r2SCAN on HSE06 geometries gives La on Zr's site next to Sc on Zr's site in monoclinic ZrO2 (P21/c) (charge -1, spin 1/2, about C1 symmetry, nucleus: Zr with 7 O at 2.06 to 2.23 Å, 3.11 Å from the atom with the most spin) (remark: this charge is never the stable one; the isotropic part is numerically unsure by about 3 MHz; the isotropic part lacks core polarization; in a test radical the isotropic part was over 25% off the all-electron value) an a_iso(⁹¹Zr) of 5.01 MHz.
r2SCAN on HSE06 geometries predicts that the La–W complex (LaHf–WHf) in HfZrO4 (Pc) (polar orthorhombic phase, Hf and Zr in alternate (001) planes, charge -2, spin 3/2, about C1 symmetry, nucleus: Zr with 7 O at 2.08 to 2.22 Å, 3.43 Å from the atom with the most spin) (remark: hardly checked against measurements for such a metal; the isotropic part is numerically unsure by about 3 MHz; the isotropic part lacks core polarization; in a test radical the isotropic part was over 25% off the all-electron value) has an a_iso(⁹¹Zr) of -6.12 MHz.